First-principles data

Formula; Symmetry; Case; Theory; Result
beta-lithium aluminide; Fd-3m; +2.25% (110) biaxial strain, out-of-plane dimension fixed; DFT (r2SCAN); "mean distance to the closest neighbouring atom 2.764 angstrom; smallest first-neighbour distance of aluminum 2.764 angstrom; largest Al–ligand distance in the first coordination shell 2.811 angstrom"
Cd2Zn3Te5; I-4m2; under +3.6% shear between [100] and [001]; hybrid DFT (HSE06); "mean distance to the closest neighbouring atom 2.695 angstrom; smallest first-neighbour distance of zinc 2.660 angstrom; largest Zn–ligand distance in the first coordination shell 2.696 angstrom"